At the DFT-r2SCAN level, an O atom (bonded to 3 In and 1 Ga at 2.10 to 2.18 Å) in non-crystalline In–Ga–Zn oxide with [In]:[Ga]:[Zn] = 3:2:1 (pristine structure from quench run 3) (remark: such values missed their lab check; a learned potential made the glass) shows an electric quadrupole coupling constant C_Q of the O-17 nucleus of 1.83 MHz and an electric field gradient asymmetry parameter of 0.16.
According to DFT-r2SCAN, an O atom (bonded to 1 In, 1 Ga and 1 Zn; 3.42 Å from the defect) at interstitial H (charge +1; as a hydroxyl; nearest metals Zn at 2.4 Å, Ga at 2.7 Å, Zn at 2.8 Å, Ga at 2.8 Å and Zn at 2.9 Å) in low-density a-InGaZnO4 model with ρ = 5.53 g·cm⁻³ (remark: such values missed their lab check; a learned potential made the glass; the sign means little, as η is near 1) has an electric quadrupole coupling constant C_Q of the O-17 nucleus of 4.76 MHz and an electric field gradient asymmetry parameter of 0.92.